First-principles data

Compound	Symmetry	Method	G_VRH [GPa]	Young's modulus (Voigt–Reuss–Hill average) [GPa]	Polycrystalline Poisson's ratio ν (Hill average)	Polycrystalline longitudinal sound velocity [km s⁻¹]	Polycrystalline transverse sound velocity [km s⁻¹]	θ_D^el [K]
MnAsSe	P21/c	PET-OMat-S (machine-learned potential)	75.92	182.4	0.201	5.423	3.317	426.1